Computed values

Within DFT-r2SCAN, Mo2B (dimolybdenum boride) (No. 63) is found to have an E_f of -0.3 eV atom⁻¹. In the lab, Mo2B (tetragonal, I4/mcm) shows a formation enthalpy of -106.8 kJ/mol.